First-principles data

CInNbTa (P-3m1, no. 164) by MS-PBEl → density of states within about 0.2 eV of the Fermi level 0.411 states/eV per atom
GaInO6Sc2 (P-3m1, no. 164), -2% [0001] uniaxial strain by HSE → lattice constant a 3.383 Å, lattice constant c 12.17 Å, density 5.100 g/cm³, mean distance to the nearest neighbour 2.055 Å, shortest distance from O to its first shell of neighbours 1.953 Å, longest distance from O to its first shell of neighbours 2.203 Å
B1 indium nitride, -0.5% [111] uniaxial strain by PET-OMAD-S (machine-learned potential) → lowest optical phonon at the zone centre (negative if imaginary) 295.9 cm⁻¹
Ga6InP7 (Imm2, no. 44) by MACE-MPA-0 (machine-learned potential) → shear modulus (Hill average) 40.33 GPa, Young's modulus (Hill average) 103.2 GPa, Poisson's ratio (Hill average) 0.279, Vickers hardness (empirical estimate) 6.090 GPa, longitudinal speed of sound in a polycrystal 5.668 km/s, transverse speed of sound in a polycrystal 3.136 km/s
cadmium silicon phosphide chalcopyrite, +1% [100] uniaxial strain by HSE → calculated smallest direct gap 1.976 eV, energy relative to the unstrained cell 0.566 meV/atom, uniaxial stress, positive in tension 0.860 GPa; vs experimental value: unstrained CdSiP2 (chalcopyrite, I-42d): smallest direct gap = 2.75 eV (300 K, A, B, C transitions unresolved, electroreflectance)
AsNbPTa (Cm, no. 8) by BEEF-vdW → calculated band gap 0.00 eV
TaAu (P4/mmm) by DFT-LDA (remark: without LO-TO splitting) → top optical phonon 157 cm-1
Be2N3Sb (Cmc21, no. 36) by DFT-LDA → hole mass (harmonic mean over directions) 0.580 m_e
VTa2NbC4 (Cmmm) by r²SCAN → energy of formation -0.67 eV/atom
TaPt (P4/nmm), +3% biaxial strain in the (100) plane by GGA-PBEsol → volume 16.7 Å³/atom
HfNb2O7 (Pa-3, no. 205) by GGA-PBEsol → volume 19.5 Å³/atom
GaIn6N8Y (P3m1, no. 156) by PET-OMAD-S (machine-learned potential) → elastic constant C44 25.04 GPa, Poisson's ratio (Hill average) 0.366, longitudinal speed of sound in a polycrystal 5.256 km/s, transverse speed of sound in a polycrystal 2.413 km/s, elastic Debye temperature 326.1 K